DFT results

Task: estimate the r2SCAN+rVV10 result for CoPt(100) on top of RuSi(110).
Answer: shortest distance across the interface 2.38 angstrom and potential step due to the interface dipole -0.47 eV